{"compound": "CdIrSn2", "space_group": "No. 63", "method": "r2SCAN", "computed band gap [eV]": 0.00}
{"compound": "PdSe6I2", "space_group": "No. 2", "system": "2D slab, layer count 3", "method": "r²SCAN+D3(BJ)-ATM", "electron affinity [eV]": 4.77}
{"compound": "LaPdIn2", "space_group": "Cmcm", "system": "(001) surface, 14.9 Å film", "method": "r²SCAN+D3(BJ)+SOC", "work function [eV]": 3.94}
{"compound": "Ni2AgSi", "space_group": "No. 123", "system": "(110) surface plane, film thickness 9.7 Å", "method": "rev-vdW-DF2", "density of states within about 0.2 eV of the Fermi level [states/eV per atom]": 0.400}
{"compound": "Pd3Cu13", "space_group": "Amm2", "system": "neutral B interstitial, 32-atom cell, Pd-rich", "method": "PBEsol", "formation energy [eV]": 0.76}
{"compound": "α-aluminum(III) oxide", "system": "Au on the Al site, substitution level 1/16", "method": "DD-RSH-CAM", "computed gap between filled and empty levels [eV]": 5.031, "net spin moment of the cell [μB]": 2, "largest spin moment on one atom [μB]": 0.954}
{"compound": "NbPd2", "space_group": "I4/mmm", "system": "(100) surface, 5.0 Å film", "method": "mBEEF", "work function [eV]": 4.26}
{"compound": "Mn3CoAl4", "space_group": "P4/mmm", "method": "PBEsol+DMFT", "largest lasting moment of a d shell in the paramagnet [μB]": 2.595, "largest instantaneous moment of a d shell [μB]": 2.992}
{"compound": "Mg2Cd2S3Se", "space_group": "No. 47", "method": "r2SCAN", "density [g/cm³]": 4.687, "mean distance to the nearest neighbour [Å]": 2.684, "lattice constant a [Å]": 3.829, "lattice constant b [Å]": 5.416, "lattice constant c [Å]": 7.663, "mean distance from Cd to its 6 nearest neighbours [Å]": 2.709}
{"compound": "PdPS (palladium phosphide sulfide)", "space_group": "No. 198", "system": "neutral vacancy on the S sublattice, 24-atom cell, μi = μi(pure element)", "method": "LDA", "remark": "doubtful: it includes the strain energy of another functional's geometry", "formation energy [eV]": 2.72}
{"compound": "K2RuCl4Br2", "space_group": "No. 139", "method": "PBEsol", "density of states within about 0.2 eV of the Fermi level [states/eV per atom]": 0.577, "spin polarisation near the Fermi level [%]": -99.49, "largest spin moment on one atom [μB]": 1.297}
{"compound": "Nb3Ru", "space_group": "No. 223", "system": "Ta on the Nb site, substitution level 1/24", "method": "PBEsol", "density of states within about 0.4 eV of the Fermi level [states/eV per atom]": 0.760}